DFT results

bare Cu(111) surface, etch step CF4(g) → CF3 (on 1 Cu) + F (on 3 Cu) (CF4 breaking its C-F bond), lateral cell area of 0.88 nm² / transition-state theory on rev-vdW-DF2//r2SCAN+rVV10 (remark: not checked against measurements) / log10 of the rate per vacant site in s⁻¹ for barrier crossing from the gas phase, 1 Torr and 25 °C -24.6 / log10 of the rate per vacant site in s⁻¹ for barrier crossing from the gas phase, 1 Torr and 250 °C -12.2 / log10 of the rate per vacant site in s⁻¹ for barrier crossing from the gas phase, 1 Torr and 600 °C -5.3 / log10 of the first-order rate constant in s⁻¹ for reaction of the adsorbed reactant at 25 °C -16.3
elementary step CH3NC* + * → CH2NC* + H* on Mo(111) / rev-vdW-DF2 (remark: not checked against measurements) / reaction energy with each species adsorbed separately -0.07 eV
the gas-phase dissociative ionization e⁻ + Ru(PMe3) → Ru⁺ + PMe3 + 2 e⁻ / r2SCAN-D4//ωB97X-D3(BJ) (remark: not checked against measurements; an atom's spin-orbit lowering may be too small) / thermochemical threshold Eth(0 K) 9.06 eV
sinoite (disilicon dinitride oxide), Co_Si center, Δμi = 0 for all elements, relative to the elemental phases / r2SCAN with HSE06 band edges (remark: not checked against measurements) / energy of defect formation with the Fermi level at the gap centre 4.95 eV / most stable charge state with the Fermi level at midgap -1 e
adsorbate-free monoclinic ZrO2(-111) surface, ordered monolayer of the thiol C8H18S (R-SH → RS* + H*, R = octyl, H* on a surface anion), Γ = 2.25 molecules nm⁻², 1/cell / optB88-vdW on rev-vdW-DF2 geometries (remark: this kind of calculation missed its lab check; such changes were mostly too negative) / WF shift vs. uncoated substrate (flat-band vacuum-level step) -0.75 eV
HfO2 (Pca2₁) doped with Te at 12.5% of the cation sublattice, relaxed lattice parameters and positions (zero stress), one Hf28Te4O64 SQS, no configurational averaging / r2SCAN (remark: not checked against measurements) / bulk modulus (Voigt–Reuss–Hill average) 203 GPa / G_VRH 105 GPa
hexagonal lanthanum(III) oxide (space group P-3m1), La-vacancy-assisted migration of La-site Zr, path: the lowest for long-range travel within one plane, charge -2 / PBEsol (remark: a rival form or path lies close; not checked against measurements) / activation volume for migration (positive when the barrier increases with pressure) 9.6 Å^3 / slope of migration energy vs. tensile biaxial strain in the (001) plane 3 meV/% / minimum strain derivative of the migration barrier over orientations, uniaxial stress along [100] (tensile strain positive) -27 meV/% / maximum strain derivative of the migration barrier over orientations, uniaxial stress along [100] (tensile strain positive) 14 meV/%
zincblende gallium monoarsenide (space group F-43m), H_i-Sn_Ga, charge 0, C3v symmetry, local vibrational mode: the 2nd highest of 2, a bend or wag of H across its bond to Sn, 2-fold degenerate / r2SCAN / H→D isotope shift of the defect's harmonic vibrational frequency -210.3 cm-1 / harmonic H/D frequency ratio with the defect's H replaced by D 1.405